Simulation summary

PBEsol gives BaSrTi2O6 (P4/mmm, No. 123) a lowest optical phonon at the zone centre (negative if imaginary) of -142.2 cm⁻¹.
r2SCAN predicts that monoclinic HfO2 (P21/c) has an energy relative to the fluorite structure of -83.71 meV/atom.